DFT results

crystal  space group  theory  result
As2NV4  Pbam  r²SCAN  states at the Fermi level 0.63 per eV per atom
MgPt2Si2  C2/m  r²SCAN  states at the Fermi level per eV per atom of its element (Pt 5d) 0.16; states at the Fermi level per eV per atom of its element (Si 3p) 0.22